Formula & Symmetry & Case & observed & Functional & Calculated bandgap [eV] \\
\hline
hexagonal InN(11$\bar{2}$0) slab & - & 5.4 Å thin film & bulk InN (wurtzite, P63mc): band gap 0.7 eV (298 K, approximate) & DFT (PBE) & 0.38 \\
IrPdSi$_2$ & Pmn2$_1$, No. 31 & - & - & DFT (PBE) & 0.00 \\
dhcp Co(0001) slab & - & 13.9 Å thin film & bulk Co (A1, Fm-3m): band gap 0 eV (metallic, no gap) & rSCAN & 0.00 \\
MgS2 & R-3m & (11-20) surface, 9.8 Å film & - & r2SCAN meta-GGA & 1.46 \\
LaAuO2 & R-3m & - & - & HSE03 & 3.65 \\
Ca$_4$Li$_5$Al$_3$ & P2/m, No. 10 & - & - & DFT (PBEsol) & 0.00 \\
CuTe$_2$Cl & P2$_1$/c, No. 14 & nanosheet, layer count 2 & bulk CuTe2Cl (P21/c): optical gap 1.2 eV (single crystal, 298 K, spectral reflectance) & PBE+D3(BJ) & 0.60 \\
Na$_2$ZnGeO$_4$ & C2/m, No. 12 & - & - & PBE0@PBE & 4.23 \\
BiSbSeTe$_2$ & R3m, No. 160 & nanosheet, layer count 2 & - & PBEsol+D3 & 0.39 \\
ordered In$_{0.5}$Al$_{0.5}$N(11$\bar{2}$0) slab & P3m1, No. 156 & 6.6 Å thin film & In0.5Al0.5N (alloy, wurtzite, P63mc): optical gap 2.56 eV (film, sputtered on sapphire, degenerate n-type 10^20-10^21 cm-3, Burstein-Moss shifted) & DFT (PBEsol) & 1.16 \\
ordered GeTe$_{0.5}$S$_{0.5}$ & - & nanosheet & - & DFT (PBEsol) & 0.96 \\
1T-VS$_2$ & P$\bar{3}$m1, No. 164 & nanosheet, layer count 2 & - & r2SCAN+D3(BJ) & 0.00 \\